Compound & Symmetry & Case & Theory & Theoretical min. direct gap [eV] \\
\hline
Rb$_3$AuO$_2$ & #167 & - & HSE03 & 2.990 \\
MgCd$_2$Zn$_3$O$_6$ & #21 & -1% biaxial strain in the (010) plane & HSE06@PBE & 2.012 \\
Pb$_3$ZrTi$_2$O$_9$ & #99 & +1.6% uniaxial strain along [001] & PBE0 & 4.592 \\
InGa2AlP4 & Cm & - & PBE & 1.423 \\